According to HSE06 on r²SCAN geometries, an O atom (bonded to 2 In and 2 Zn; 3.42 Å from the defect) at an O vacancy holding one H (charge +1; as H on metal; the missing O was bonded to 2 In and 1 Ga; nearest metals Ga at 1.9 Å, In at 2.1 Å, In at 2.7 Å, In at 3.5 Å and In at 3.6 Å) in InGaZnO<sub>4</sub> with an amorphous structure (remark: such values missed their lab check; a learned potential made the glass) has a nuclear quadrupole coupling constant C_Q of ¹⁷O of -3.59 MHz.